DFT results

When Cs2Sr4BiSbO10 (C2/m) is calculated with GW (G0W0 from r²SCAN), the onset of the high-absorption region (α ≥ 10/μm) is 4.535 eV, the R(589 nm) is 9.368 %, the refractive index n (λ = 589 nm) is 1.882, the extinction coefficient k at 589 nm is 0.000, the refractive index n (λ = 193 nm) is 2.165 and the extinction coefficient k at 193 nm is 0.145.
When Na2AlBS4 (C2) is calculated with EV93, the onset of the high-absorption region (α ≥ 10/μm) is 4.735 eV, the R(589 nm) is 14.72 %, the refractive index n (λ = 589 nm) is 2.245, the extinction coefficient k at 589 nm is 0.000, the refractive index n (λ = 193 nm) is 2.354 and the extinction coefficient k at 193 nm is 1.669.
When Zn3CdSe4 (Amm2) is calculated with B1WC, the onset of the high-absorption region (α ≥ 10/μm) is 3.520 eV, the refractive index n (λ = 193 nm) is 2.203 and the extinction coefficient k at 193 nm is 1.556.
When Rb5CuO2Te (P4/mmm) is calculated with PBEsol, the onset of the high-absorption region (α ≥ 10/μm) is 2.697 eV, the R(589 nm) is 14.78 %, the refractive index n (λ = 589 nm) is 2.249, the extinction coefficient k at 589 nm is 0.023, the refractive index n (λ = 193 nm) is 0.968 and the extinction coefficient k at 193 nm is 1.046.
We ran HSE06 on ordered Ga0.5Al0.5Sb0.5As0.5 (P1) and found that its onset of the high-absorption region (α ≥ 10/μm) is 2.271 eV, its R(589 nm) is 36.02 %, its refractive index n (λ = 589 nm) is 3.978, its extinction coefficient k at 589 nm is 0.298, its refractive index n (λ = 193 nm) is 1.174 and its extinction coefficient k at 193 nm is 2.836.
When cubic BAs is calculated with LAK, the onset of the high-absorption region (α ≥ 10/μm) is 3.679 eV, the R(589 nm) is 26.43 %, the refractive index n (λ = 589 nm) is 3.116, the extinction coefficient k at 589 nm is 0.000, the refractive index n (λ = 193 nm) is 3.010 and the extinction coefficient k at 193 nm is 4.379. In experiments on BAs (F-43m), the refractive index is 3.04 (zincblende, at 908 nm).
When Mg4Cd3Hg3S2Se8 (Pm) is calculated with mBJ, the onset of the high-absorption region (α ≥ 10/μm) is 2.732 eV, the R(589 nm) is 19.39 %, the refractive index n (λ = 589 nm) is 2.547, the extinction coefficient k at 589 nm is 0.241, the refractive index n (λ = 193 nm) is 2.382 and the extinction coefficient k at 193 nm is 1.330.
We ran HSE06 on Mo3Si4Ge2 (C2) and found that its onset of the high-absorption region (α ≥ 10/μm) is 1.520 eV, its R(589 nm) is 55.03 %, its refractive index n (λ = 589 nm) is 5.974, its extinction coefficient k at 589 nm is 2.121, its refractive index n (λ = 193 nm) is 2.930 and its extinction coefficient k at 193 nm is 3.626.
We ran BEEF-vdW on CaSnGeP2 (R3m) and found that its onset of the high-absorption region (α ≥ 10/μm) is 1.044 eV, its R(589 nm) is 43.38 %, its extinction coefficient k at 589 nm is 1.363, its refractive index n (λ = 193 nm) is 0.621 and its extinction coefficient k at 193 nm is 2.018.
When Sb4As2S3Se6 (P-1) is calculated with HSE06+D3(BJ), the onset of the high-absorption region (α ≥ 10/μm) is 1.448 eV, the R(589 nm) is 52.90 %, the refractive index n (λ = 589 nm) is 5.324, the extinction coefficient k at 589 nm is 2.286, the refractive index n (λ = 193 nm) is 0.979 and the extinction coefficient k at 193 nm is 1.776.
When Mg4Te3SO16 (P-43m) is calculated with HSE06, the onset of the high-absorption region (α ≥ 10/μm) is 5.904 eV, the R(589 nm) is 2.903 %, the refractive index n (λ = 589 nm) is 1.411, the extinction coefficient k at 589 nm is 0.000, the refractive index n (λ = 193 nm) is 1.612 and the extinction coefficient k at 193 nm is 0.411.
We ran PBEsol on BaTiAsPO8 (P3) and found that its onset of the high-absorption region (α ≥ 10/μm) is 3.249 eV, its R(589 nm) is 13.66 %, its refractive index n (λ = 589 nm) is 2.172, its extinction coefficient k at 589 nm is 0.000, its refractive index n (λ = 193 nm) is 1.871 and its extinction coefficient k at 193 nm is 0.704.